First-principles data

HSE06 on r2SCAN geometries predicts that an O atom (bonded to 2 Ga and 1 Zn at 1.81 to 1.96 Å) (the lower in coupling of 2 such) in amorphous InGaZnO₄ with a low mass density of 4.75 g cm⁻³ (pristine, quenched model 5) (remark: such values missed their lab check; a learned potential made the glass; the sign means little, as η is near 1) has an oxygen-17 quadrupolar coupling C_Q of 5.15 MHz.

r2SCAN+rVV10 gives the reaction Mg* + 2 F* + Si(CH3)3(OCH3)(g) → Mg vacancy + MgF(OCH3)(g) + SiF(CH3)3(g) at a top Mg atom (originally bonded to 5 F) on MgF₂(110) (surface area of 1.58 nm² per cell) (remark: this method missed its lab check on which materials etch) an energy change of the overall reaction per etched atom of 6.32 eV.

rev-vdW-DF2//r2SCAN+rVV10 gives the reaction HfCl4 → HfCl4* (between the inhibitors) at a full inhibitor layer of (dimethylamino)trimethylsilane (bound by SiMe3(NMe2) → SiC5H14N* + ½ H2; 2.0 per nm²) on clean W(110) (A = 1.48 nm² per cell) (remark: not checked against measurements; the inhibitors move aside, over an unknown barrier) a final-state energy with products adsorbed, relative to reactants at infinite separation of -1.43 eV.

LAK on r2SCAN geometries predicts that an O atom (bonded to 4 In; 3.93 Å from the defect) at an O vacancy holding one H (charge -1; as H on metal; the missing O was bonded to 4 In; nearest metals In at 1.7 Å, In at 1.9 Å, In at 2.2 Å, In at 3.1 Å and In at 3.7 Å) in amorphous indium gallium zinc oxide with an atomic ratio of In:Ga:Zn = 10:1:1 (remark: such values missed their lab check; a learned potential made the glass; it may ionize in a larger cell; metals trap two of the electrons, and in HSE06 such forms are almost never as stable as charge +1) has an oxygen-17 quadrupolar coupling C_Q of 1.62 MHz.

LDA gives Al-doped monoclinic ZrO₂ (P21/c) with Al on 6.25% of cation sites and charge-compensating vacancies on 1.56% of O sites (epitaxially strained to the (001) plane of the polar phase at 0% biaxial strain, in its own lowest-energy orientation, single Zr₃₀Al₂O₆₃ SQS) (remark: not checked against measurements) a total energy difference with respect to the Pca2_1 ferroelectric film of -23.8 meV per formula unit.

rev-vdW-DF2//r2SCAN+rVV10 predicts that the ligand transfer F* + HCOOH → HCOO* + HF, which hands HCOO to a top Ga atom (originally bonded to 3 F and 2 O) on fluorinated β-Ga₂O₃ (010) surface with an F coverage of 11.6 nm⁻² (surface area of 1.37 nm² per cell) (remark: r2SCAN+rVV10 missed its lab check on barriers; a lower path may exist; the barrier may be largely the molecule's release from another site; the saddle may be that of another motion; the surface is metastable, as it has a lower form) has an Ea from the adsorbed state of 1.08 eV, an energy of the TS referenced to the separated reactants of -0.33 eV and a reverse activation barrier relative to the adsorbed products of 1.00 eV.

rev-vdW-DF2 predicts that the surface ring cyclo[C(CH₂CH₃)(SiH₃)CHCHCHCH] on Si-terminated IrSi(011) (in the setting with b < a < c) (remark: this method missed its lab check on binding energies) has a ΔG_ads (harmonic approximation, 200 °C, 10 Pa) of -0.28 eV, a ΔG_ads (harmonic approximation, 300 °C, 10 Pa) of 0.02 eV and a ΔG_ads (harmonic approximation, 400 °C, 10 Pa) of 0.33 eV.

optB88-vdW//rev-vdW-DF2 predicts that BHF₂* dissociation to BHF* + F* at the (110) surface of molybdenum (remark: not checked against measurements) has a reaction energy with each species adsorbed separately of -0.25 eV.